Calculated properties

With PBE, we obtain for substitutional calcium on the strontium site (Ca_Sr) in SrPtAs in P63/mmc, #194 (12.5% Ca doping) (remark: doubtful) a density of states within about 0.4 eV of the Fermi level of 0.539 states/eV per atom.

With SevenNet-0+D3(BJ) (machine-learned potential), we obtain for ordered Sc0.8In0.2N in Immm, #71 a lowest optical phonon at the zone centre (negative if imaginary) of 126.1 cm⁻¹.

Calculations on the (110) surface of thortveitite (Sc2Si2O7) in C2/m, #12 (10.3-Å-thick slab) with LDA yield an electron affinity of 3.52 eV.

With SevenNet-l3i5 (machine-learned potential), we obtain for CoMnCTe in Pmn21, #31 (remark: without LO-TO splitting) a highest zone-center phonon frequency of 613 cm⁻¹.

Calculations on a 2D sheet of CdI2-type HfS2 (number of layers: 1) with rVV10 yield a mean electron effective mass of 0.44 electron masses.

Calculations on Co2Ag2Al3 in Cm with EAM (force field) (remark: doubtful: it relaxed to a cell whose proportions differ from the given one's by over 8%; without LO-TO splitting) yield a highest zone-center phonon frequency of 296 cm⁻¹.

In experiments on TiN (Fm-3m), the work function is 4.5 eV (approximate value). With PBE, we obtain for delta-TiN(001) surface (18.9-Å-thick slab) a work function of 2.88 eV.

With GFN1-xTB (tight binding), we obtain for a neutral germanium vacancy defect (v_Ge) (site 2 of 3) in ordered Ge0.875Si0.125 in R3, #146 (supercell of 32 atoms) a density of states within about 0.4 eV of the Fermi level of 0.317 states/eV per atom.

With PBEsol+D3(BJ), we obtain for F substituting for O in Cu2O in Pn-3m (1 in 8) (remark: doubtful: it includes the strain energy of another functional's geometry) a substitution energy of 1.65 eV.

With LDA, we obtain for FePt2Ni in Pmmm, #47 a calculated band gap of 0.00 eV.

Calculations on RuCuBC in Amm2, #38 with rev-vdW-DF2 yield a density of states within about 0.2 eV of the Fermi level of 0.450 states/eV per atom and a mean Fermi velocity of 3.510 10⁵ m/s.

Calculations on a 2D sheet of ordered W0.5Mo0.5Se1.5Te0.5 in Pmn21, #31 (2 monolayers) with HSE06@PBE yield a calculated band gap of 1.43 eV.

Calculations on a sheet of ZrPtSe4 with PBE yield an electron affinity of 4.79 eV.

With PBEsol, we obtain for a 2D sheet of ordered MoSe0.75S0.25Te a mean distance to the nearest neighbour of 2.541 Å, a height between the outermost atoms of 3.521 Å, a lattice constant a of 6.725 Å, a mean distance from Se to its 3 nearest neighbours of 2.532 Å and a mean distance from S to its 3 nearest neighbours of 2.402 Å.

With PBE, we obtain for the (11-20) surface of HfVN2 in P-6m2 (7.4 Å film) a density of states within about 0.2 eV of the Fermi level of 0.679 states/eV per atom.

Calculations on neutral platinum on the hafnium site (Pt_Hf) in Hf2PtNiGe2 in P-4m2, #115 (supercell of 24 atoms) with r2SCAN yield a calculated widest gap near the Fermi level of 0.457 eV and a calculated gap between filled and empty levels of 0.000 eV.